Calculated properties

a free-standing (-111) film of 6 cation layers cut from monoclinic (P21/c) Hf0.5Zr0.5O2, Hf and Zr in alternate planes, with 2 H2O taken up on each face, doped with 2 N for O and 1 O vacancy per 44 Å² cell, dopants in the second cation layer at the face with the higher vacuum level before doping / r²SCAN+rVV10 (remark: this method missed its lab check) / segregation energy (mid-slab reference, negative values favourable): -0.046 eV per N
cadmium(II) selenide [F-43m], cleavage fracture on (100) planes, cleaved between atomic layers 1.53 Å apart, one surface Se-terminated and the other Cd-terminated / PBEsol on rescaled r²SCAN geometries (remark: not checked against measurements; may be of another magnetic state) / critical stress σ<sub>c</sub> for rigid cleavage, estimated at the r²SCAN peak-stress opening: 15.5 GPa
rhombohedral yttrium oxide fluoride [R-3m], point defect C<sub>i</sub> / HSE06 (remark: this charge state isn't settled) / minimum C–O interatomic distance in charge state -1: 1.36 Å / minimum C–O interatomic distance in charge state -2: 1.46 Å / minimum C–Y interatomic distance in charge state -4: 2.17 Å
the reaction RhCl(CO)2* → Rh(CO)2* + Cl* on Rh(111) precovered with 15.9 Zn per nm², 1.01 nm² cell / harmonic transition-state theory on rev-vdW-DF2 (remark: this method missed its lab check on clean surfaces' barriers; it may split as it lands; may be too fast, as any rise to the separated fragments isn't counted) / decadic logarithm of the forward rate coefficient in s⁻¹ at 200 °C: 12.0 / decadic logarithm of the forward rate coefficient in s⁻¹ at 300 °C: 12.1 / decadic logarithm of the forward rate coefficient in s⁻¹ at 400 °C: 12.2
wurtzite GaN [P63mc], Li on Ga's site next to Mg on Ga's site, net spin 1 μB at charge 0 and 2 μB at charge -1, in a metastable form at charge 0 / HISS (remark: may be a broken-symmetry spin state; the carrier's state changes on the way, so the curve is extrapolated; such barriers missed their lab check, and real ones can be far lower) / electron capture barrier from Marcus theory (initial charge state 0): 1.83 eV
monoclinic HfO<sub>2</sub>, space group P21/c, with Ba on 3.12% and Ta on 6.25% of cation sites, zero stress, one Hf<sub>29</sub>Ta<sub>2</sub>BaO<sub>64</sub> special quasirandom structure (SQS) / PBEsol / one third of the trace of the static dielectric tensor at fixed strain: 19.5 / lowest principal low-frequency permittivity at constant strain, electronic plus ionic: 15.7 / intermediate principal low-frequency dielectric constant at constant strain, ionic plus electronic: 20.5 / highest principal static relative permittivity at constant strain: 22.4
Ru at the Σ5 (310)[001] symmetric tilt grain boundary in fcc Ir, 1.07 solute atoms per nm² / PBEsol (remark: the same calculation in r2SCAN missed its lab check) / E<sub>seg</sub> at the most stable site (reference: most stable site in bulk Ir, negative = bound): -0.06 eV
rutile germanium(IV) oxide, (N<sub>O</sub> + V<sub>O</sub>) complex, charge 0, spin 1/2, about C2v symmetry, nucleus: O with 3 Ge at 1.87 to 1.93 Å, 3.99 Å from the atom with the most spin, mean of 4 alike / HSE06 (remark: this charge is never the stable one) / principal component of A(¹⁷O) with the smallest absolute value: -21.3 MHz / ¹⁷O A-tensor eigenvalue of intermediate magnitude: -21.5 MHz / principal component of A(¹⁷O) with the largest absolute value: -27.1 MHz / core-polarization contribution to the ¹⁷O isotropic hyperfine coupling constant: 0.94 MHz
the reaction WCl6(g) + 3 chd(g) → W(s) + 3 C6H6(g) + 6 HCl(g), chd: 1,3-cyclohexadiene / CCSD(T) with measured sublimation enthalpies / heat of reaction at 298 K (ΔH): -0.83 eV
the aqueous conversion of [CoBr2(H2O)4] (octahedral, quartet) to [CoBr2(H2O)2] (tetrahedral, quartet), balanced by liquid water / PBE0-D3(BJ)/SMD//B3LYP-D4 with no outer waters (remark: not checked against measurements) / standard free energy change ΔG° at 25 °C: -10.1 kJ/mol
W_i in CDO (SiCOH), CH3/Si = 2/3, q = 0, ensemble mean over amorphous models, lowest-energy site in each / r2SCAN (remark: this method missed its lab check; the glass is a bond-switching model) / minimum interatomic distance to W: 1.68 Å
amorphous In-Ga-Zn oxide (In:Ga:Zn = 1:4:1), O atom (neighbours Ga at 1.82 Å (which has 4 O), Ga at 1.88 Å (5 O), Zn at 2.06 Å (5 O)), defect-free, quenched sample 8 / HSE06 ΔSCF on r²SCAN geometries (remark: not checked against measurements; a learned potential made the glass) / O 1s core-level shift (CLS) from the mean O binding energy in the pristine film: -0.24 eV
Hf(HCl)(NH2)Cl adsorbed on Hf/N-terminated HfN(100) / RPBE//rev-vdW-DF2 (remark: the same calculation in rev-vdW-DF2 missed its lab check; some starts fell apart, so it may be short-lived) / E<sub>f</sub> (vs. Hf(s), HCl(g), NH<sub>3</sub>(g), H<sub>2</sub>(g)): -2.48 eV
zinc-blende gallium monophosphide, (Si<sub>Ga</sub> + V<sub>Ga</sub>) complex, Cs geometry, charge q = -2 / HSE06 at r²SCAN's lattice / average Si–P bond length (4 bonds of the defect Si, 64-site supercell, single k-point): 2.280 Å
bare TiN(100), Si atom (bonded to 3 O and C, and to N of the surface) of intact adsorbed Si(nPr)(OMe)3, coverage 0.56 per nm² / r²SCAN on r²SCAN+rVV10 geometries / ground-state partial charge on Si from Bader analysis: 3.05 e
wurtzite BeO [P63mc], F on O's site, net spin 1 μB at charge -2 and 0 μB at charge -3, in a metastable form at charge -3 / DD-r²SCAN (remark: one charge is never the lowest (negative U); such barriers missed their lab check, and real ones can be far lower) / electron capture barrier E<sub>b</sub> (classical, CCD, initial charge state q = -2): 0.06 eV / electron capture barrier from Marcus theory (initial charge state -2): 0.02 eV
cuprite red copper oxide, (N<sub>O</sub> + N<sub>O</sub>) complex, lowest-energy configuration for each charge state / HSE06 (remark: the spin is unsure; the supercell may bias an open shell's anisotropy; not checked against measurements) / defect level E(+1/0) − E<sub>v</sub>, hydrostatic strain with ΔV/V₀ = -1.5%: 0.098 eV / defect level E(+1/0) − E<sub>v</sub>, hydrostatic strain with ΔV/V₀ = +1.5%: 0.102 eV / charge transition level ε(+1/0) relative to the VBM at -2% biaxial strain in the (001) plane, most favorable defect orientation: 0.085 eV / charge transition level ε(+1/0) relative to the VBM at +2% biaxial strain in the (001) plane, most favorable defect orientation: 0.054 eV / (+1/0) charge transition level above the VBM at -1% strain under uniaxial stress along [110], most favorable defect orientation: 0.084 eV / (+1/0) charge transition level above the VBM at +1% strain under uniaxial stress along [110], most favorable defect orientation: 0.090 eV
regular Si-Si bond with added N near the interface of Si<sub>4</sub>O<sub>5</sub>N<sub>2</sub> on Si(001), depth in Si = 1.0 Å, relative to interface 1 / HISS (remark: one site in one model; the same calculation in HSE06 missed its lab check) / 0/-1 trap level above the silicon valence band edge: 0.44 eV
the product complex of the gas-phase ligand exchange Cu(acac)2 + BCl3 → Cu(acac)Cl + BCl2OC(CH3)(CHC(CH3)(O)), doublet; acac: acetylacetonate / ωB97M-V//ωB97X-D3(BJ) (remark: not checked against measurements) / enthalpy minus the summed enthalpies of the isolated reactants, all at 298 K: -137.6 kJ/mol
Sn(NMe2)4 adsorbed on fluorinated bixbyite In2O3(111), with 3.4 bridging F per nm², undissociated, 0.56 molecules/nm² / ωB97M-V//r²SCAN+rVV10 (remark: not checked against measurements; a bond of the surface opens) / E<sub>ads</sub> (negative for stable adsorption): -2.93 eV
MoP (32-54) twin boundary (WC type) / PBEsol + Landauer transport (remark: the same calculation in r2SCAN missed its lab check on pure metals' clean boundaries) / area-normalized resistance: 2.05 fΩ m² / mean electron reflectance: 58.8 % / area-normalized Landauer conductance: 0.2869 ×10¹⁵ S/m²
periclase (magnesium monoxide), point defect Cu<sub>Mg</sub>, charge +1, spin 1, about Oh symmetry, nucleus: Mg with 6 O at 2.08 to 2.11 Å, 2.98 Å from the atom with the most spin, mean of 12 alike / PBEsol on HSE06 geometries (remark: the isotropic part lacks core polarization) / ²⁵Mg isotropic hyperfine coupling constant: 0.47 MHz / b(²⁵Mg) = (A∥ − a)/2: -0.11 MHz
freestanding 1T-PtS<sub>2</sub> monolayer with one In adatom / r²SCAN+rVV10 (remark: not checked against measurements) / E<sub>form</sub> of the neutral state, In-rich limit (μ_In = bulk In): 0.76 eV
Si [Fd-3m], Be on Si's site at the perfect screw dislocation, Burgers vector 1/2⟨110⟩, line along ⟨110⟩, core structure: glide set, reconstructed with a double period, one defect per 15.4 Å of line / HSE06 on r²SCAN geometries (remark: the same calculation in r2SCAN missed its lab check) / binding energy to the dislocation (positive = attractive) for a mid-gap Fermi level, charge state -1 at the core and -2 in the bulk: 0.47 eV / dislocation binding energy of the defect with charge 0, positive if attractive: 1.00 eV / dislocation binding energy of the defect with charge -1, positive if attractive: 0.64 eV / dislocation binding energy of the defect with charge -2, positive if attractive: 0.30 eV